DFT results

HSE06 run on a Ge dangling bond (backed by two Ge and one Si) near the interface of SiO2 on relaxed Si0.25Ge0.75(001), 0.5 Å into the Si0.25Ge0.75 from interface 2, total charge 0, reaction: Ge• + HF → Ge-F + H (remark: one path at one site in one model; not checked against measurements) finished: IS energy referenced to the separated reactants, neutral dangling bond and gas-phase HF = -0.16 eV, FS energy referenced to the separated reactants, neutral dangling bond and gas-phase HF = 1.35 eV, ΔE(∞), reactants and products each at infinite separation = 1.30 eV
LC-ωPBE run on a Ge dangling bond (backed by three O) near the interface of nitrided GeO2 on Ge(001), 5.1 Å into the amorphous GeO2 from interface 1, total charge 0, reaction: Ge• + HF → Ge-F + H (remark: one path at one site in one model; the released atom ends up bonded, not free; an end point may not be fully relaxed; not checked against measurements) finished: IS energy referenced to the separated reactants, neutral dangling bond and gas-phase HF = -0.21 eV